First-principles data

1. (001) facet of SnF₄, reaction Sn* + 4 F* + 4 CH3OH(g) → Sn vacancy + Sn(OCH3)4(g) + 4 HF(g) at a top Sn atom (originally bonded to 6 F), 1.65 nm² supercell: RPBE//r2SCAN+rVV10 (remark: r2SCAN+rVV10 missed its lab check on which materials etch) overall reaction energy per atom removed 2.93 eV
2. (110) facet of CuCl, reaction Cu* + Cl* + Hacac(g) → Cu vacancy + Cu(acac)(g) + HCl(g) at a top Cu atom (originally bonded to 3 Cl), 1.60 nm² supercell: rev-vdW-DF2//r2SCAN+rVV10 (remark: r2SCAN+rVV10 missed its lab check on which materials etch; the whole slab distorted, so it may not be the real surface) overall reaction energy per atom removed 2.72 eV
3. CaF₂ (bulk) in Fm-3m, etch reaction CaF2(s) + 2 HBr(g) → CaBr2(g) + 2 HF(g): rev-vdW-DF2//r2SCAN+rVV10 (remark: only r2SCAN+rVV10 has a lab check's verdict) overall reaction energy per atom removed 3.71 eV
4. (100)-oriented β-ZrF₄ surface, reaction Zr* + 4 F* + 2 Htfac(g) → Zr vacancy + ZrF2(tfac)2(g) + 2 HF(g) (tfac = trifluoroacetylacetonate) at a top Zr atom (originally bonded to 6 F), 1.54 nm² supercell: ωB97M-V//r2SCAN+rVV10 (remark: r2SCAN+rVV10 missed its lab check on which materials etch) overall reaction energy per atom removed 2.92 eV
5. fluorinated monoclinic ZrO₂(1̄11) surface at a F coverage of 18.0 nm⁻², reaction Zr* + 4 F* + CF3COOH(g) → Zr vacancy + ZrF3(CF3COO)(g) + HF(g) at a top Zr atom (originally bonded to 6 F; already out on the surface, 6.4 Å from its lattice site), on a reconstructed surface, cell area 1.33 nm²: ωB97M-V//r2SCAN+rVV10 (remark: r2SCAN+rVV10 missed its lab check on which materials etch; the surface has many rebuilt forms, and lower ones may exist; the surface is metastable, as it has a lower form) overall reaction energy per atom removed 2.80 eV
6. InF₃ (bulk) in R-3c, etch reaction InF3(s) + 2 CH3SH(g) → InF(SCH3)2(g) + 2 HF(g): r2SCAN+rVV10 overall reaction energy per atom removed 2.81 eV
7. GaF3(01-12) at its fivefold site, reaction Ga* + 3 F* + 3 Hacnac(g) → Ga vacancy + Ga(acnac)3(g) + 3 HF(g) (acnac = 4-iminopent-2-en-2-olate) at a top Ga atom (originally bonded to 5 F), 2.01 nm² cell: ωB97M-V//r2SCAN+rVV10 (remark: r2SCAN+rVV10 missed its lab check on which materials etch) overall reaction energy per atom removed 3.69 eV
8. NiF2(110), reaction Ni* + 2 F* + 2 Si(CH3)3(OCH3)(g) → Ni vacancy + Ni(OCH3)2(g) + 2 SiF(CH3)3(g) at a top Ni atom (originally bonded to 5 F), 1.20 nm² cell: r2SCAN+rVV10 (remark: this method missed its lab check on which materials etch) overall reaction energy per atom removed 4.81 eV
9. 6-fold site of α-AlF₃(011̄2), reaction Al* + 3 F* + Zn(C2H5)2(g) → Al vacancy + AlF2(C2H5)(g) + ZnF(C2H5)(g) at a top Al atom (originally bonded to 6 F), 1.92 nm² supercell: RPBE//r2SCAN+rVV10 (remark: r2SCAN+rVV10 missed its lab check on which materials etch) overall reaction energy per atom removed 3.78 eV
10. amorphous ZrF₄, reaction Zr* + 4 F* + 4 HBr(g) → Zr vacancy + ZrBr4(g) + 4 HF(g) at a top Zr atom (originally bonded to 6 F), 1.39 nm² supercell: ωB97M-V//r2SCAN+rVV10 (remark: r2SCAN+rVV10 missed its lab check on which materials etch; one site of one small amorphous model) overall reaction energy per atom removed 3.82 eV
11. bulk CoF2 in P42/mnm, etch reaction CoF2(s) + 2 Hacac(g) → Co(acac)2(g) + 2 HF(g): HSE06-D3(BJ)//r2SCAN+rVV10 (remark: only r2SCAN+rVV10 has a lab check's verdict; another spin state is close in energy) overall reaction energy per atom removed 1.48 eV
12. (111) facet of SrF₂, reaction Sr* + 2 F* + 2 CH3OH(g) → Sr vacancy + Sr(OCH3)2(g) + 2 HF(g) at a top Sr atom (originally bonded to 7 F), 1.29 nm² supercell: rev-vdW-DF2//r2SCAN+rVV10 (remark: r2SCAN+rVV10 missed its lab check on which materials etch) overall reaction energy per atom removed 7.60 eV